{"compound": "In₃Ga₃Se₂STe₃", "space_group": "P1, triclinic", "method": "DFT (LDA)", "remark": "doubtful: it includes the strain energy of another functional's geometry", "ΔE_mix vs. Cm InGaSeTe and Cm InGaSTe [meV atom⁻¹]": -0.403}